- amorphous InGaZnO4 generated with a cooling rate of 270 K/ps, Ga atom (bonded to 4 O and 1 H; to 4 O without the defect; 2.03 Å from the defect) at interstitial H (charge -1; as H on metal; nearest metals Ga at 1.6 Å, Ga at 2.0 Å, In at 2.6 Å, Zn at 3.5 Å and Zn at 3.5 Å): LAK on r2SCAN geometries (remark: such values missed their lab check; a learned potential made the glass; usually not the lowest form at this charge) ⁷¹Ga C_Q -34.1 MHz
- Si(100)(2×1) saturated with one OH/H pair per dimer (all OH on one side of the row), reaction BuSH → SBu* + H* (by S-H scission, opening one of the surface's Si-Si bonds; BuSH = butanethiol), 1.18 nm² cell: HSE06-D3(BJ)//r2SCAN+rVV10 (remark: r2SCAN+rVV10 missed its lab check on barriers) activation energy from the adsorbed state 1.57 eV, E_TS relative to the separated reactants 0.86 eV
- amorphous Ga-Zn oxide (Ga:Zn = 5:1), Ga atom (bonded to 5 O; 3.75 Å from the defect) at an O vacancy (charge 0; the missing O was bonded to 2 Ga and 1 Zn; nearest metals Ga at 1.6 Å, Ga at 1.8 Å, Zn at 2.5 Å, Ga at 3.0 Å and Ga at 3.3 Å): r2SCAN (remark: such values missed their lab check; a learned potential made the glass) ⁷¹Ga C_Q -16.0 MHz, η_Q 0.54
- antipolar orthorhombic (Pbca) HfO2 with Al on 12.5% of the cation sites and compensating vacancies on 3.12% of the O sites, stress-free, one quasi-random Hf28Al4O62 cell: r2SCAN (remark: not checked against measurements; a more distorted form of the stress-free polar phase is lower) relative energy with respect to the ferroelectric Pca2_1 phase 7.2 meV per formula unit
- the 180° domain wall on (11-20) in wurtzite BN, the armchair inversion boundary, at +2% biaxial strain across the polar axis: PBEsol (remark: not checked against measurements; the path didn't fully converge) domain-wall migration barrier per unit area 913.3 mJ/m²
- gaseous BHF2, name: difluoroborane: CCSD(T)//ωB97X-D3(BJ) VIE 14.49 eV
- near-surface diffusion of atomic H into the Pd(100) slab, 1.6 H atoms/nm², from its most stable site on the surface to that up to 2.15 Å deep: BEEF-vdW on rescaled rev-vdW-DF2 geometries overall activation barrier E_a (not ZPE-corrected) 0.29 eV
- the aqueous cleavage of the Al-O bond of Al(OH)2(H2O)-OAl(OH)2(H2O) (a cluster model of Al2O3) by NH3, 3 further explicit waters, etchant at 1 mol/L, a path on which the metal first binds the new group: r2SCAN-D4/SMD//B3LYP-D4 (remark: this method missed its lab check; the metal has fewer neighbors than in many solids, so may react far more easily than its film; the metal may hold too few waters; ωB97M-V's barriers on metals are below measured ones; forms with a further bridge, which can be much lower, were left out) largest free energy barrier at 25 °C measured from the reactants or any preceding minimum 50.2 kJ mol⁻¹, log₁₀(k_TST/s⁻¹) per bond (25 °C, [etchant] = 1 M) 4.0
- bare W(110) surface, reaction triazole → C2H2N3* + H* (by N-H scission; triazole = 1,2,4-triazole), 1.13 nm² cell, gas at 10 Pa: transition-state theory on r2SCAN+rVV10 (remark: this method missed its lab check on sticking probabilities; with estimated vibrations) log10 of the net rate per site in s⁻¹ at 150 °C, ignoring competing reactions 0.4, log10 of the net rate per site in s⁻¹ at 250 °C, ignoring competing reactions 3.1, log10 of the net rate per site in s⁻¹ at 350 °C, ignoring competing reactions 4.3, log10 of the net rate per site in s⁻¹ at 450 °C, ignoring competing reactions 4.4
- TiNBr3 adsorbate on the N/Ti-terminated TiN(100) facet: optB88-vdW//rev-vdW-DF2 (remark: the same calculation in rev-vdW-DF2 missed its lab check) formation energy w.r.t. Ti(s) + HBr(g) + NH3(g) + H2(g) -7.21 eV
- gas-phase ion-pair formation e⁻ + ZrCl3(StBu) → ZrCl2(StBu)⁺ + Cl⁻ + e⁻: PBE0-D3(BJ)//ωB97X-D3(BJ) (remark: not checked against measurements) 0 K thermochemical threshold energy 7.97 eV
- H-covered Ge(111), reaction H* + H* → H2(g) (recombinative desorption) at two neighbouring top atoms (Ge-H and Ge-H), 1.25 nm² cell: transition-state theory on RPBE//r2SCAN+rVV10 (remark: r2SCAN+rVV10 missed its lab check on barriers) base-10 logarithm of the barrier-crossing rate constant in s⁻¹ at 300 °C 0.4, base-10 logarithm of the barrier-crossing rate constant in s⁻¹ at 400 °C 2.3, base-10 logarithm of the barrier-crossing rate constant in s⁻¹ at 500 °C 3.7
- O vacancy near the interface in HfO2/SiO2/Si(001), 1.1 Å into the amorphous SiO2 from interface 1, the upper (001) face of Si against SiO2, total charge 0, reaction: Si-Si + HF → Si-F + H-Si: HISS (remark: one path at one site in one model; may include a change elsewhere in the stack; not checked against measurements) forward activation energy 0.91 eV, reverse activation energy 3.98 eV, reaction energy ΔE_r (E_FS − E_IS) -3.06 eV
- interstitial Li in amorphous In2O3, charge +1, mean over cells: r2SCAN (remark: a learned potential made the glass) Bader charge of Li at the transition state of migration 0.86 e, total spin moment at the transition state (TS) of the hop 0 Bohr magnetons, nearest-neighbour distance of Li at the migration saddle point 1.73 Å, host strain energy at the saddle point of the hop 1.15 eV
- fluorinated monoclinic HfO2(-111), with 18.3 F per nm², ligand transfer F* + In(CH3)3 → CH3* + InF(CH3)2, which hands CH3 to a top Hf atom (originally bonded to 5 F and 3 O), 1.31 nm² cell: transition-state theory on RPBE//r2SCAN+rVV10 (remark: r2SCAN+rVV10 missed its lab check on barriers; a barrierless path may exist; a lower path may exist; the products lie above the transition state; the starting site has a lower form; the surface is metastable, as it has a lower form) log10 r (r in s⁻¹ per free site) from the gas phase at 1 Torr, 150 °C -14.4, log10 r (r in s⁻¹ per free site) from the gas phase at 1 Torr, 250 °C -11.7, log10 r (r in s⁻¹ per free site) from the gas phase at 1 Torr, 350 °C -9.9
- vitreous MgSiO3, reaction Mg-O + HF → Mg-F + H-O of one molecule with one Mg-O bond, at one 3.05 Å bond picked as typical, with the attacked Mg bonded to 5 O, and the leaving O to 2 Si at angles of 77° and 149° to the bond: rev-vdW-DF2 on r2SCAN+rVV10 geometries (remark: barely checked against measurements; a learned potential made the glass; other bonds change too; probably about 0.2 eV too low, to judge by coupled cluster on molecules; the search is unsure in glasses with a metal; the attacked bond doesn't fully break) energy barrier relative to the most stable pre-reaction complex at the bond 0.91 eV